Calculated properties

According to r2SCAN+rVV10, OH-covered amorphous HfO2 (6.7 nm⁻²) at a HF coverage of 3.3 nm⁻² (periodic surface cell, 1.20 nm² in area) (remark: a rebuilt layer, which a real surface needn't reach; one patch of a glass that a learned potential made) has a number of back bonds broken in the simulation cell of 6.